KNaBiNbO6 (space group F-43m) was studied in MACE-MPA-0+D3(BJ) (machine-learned potential) (remark: doubtful: the cell and its end members may not have kept one structure), where its ΔE_mix vs. Fm-3m K2BiNbO6 and Fm-3m Na2BiNbO6 equals 2.853 meV/atom.